According to LDA, TiCoSn [F-43m] has a Ti spin magnetic moment ms of 0.00 Bohr magnetons and a Co spin magnetic moment ms of 0.00 Bohr magnetons.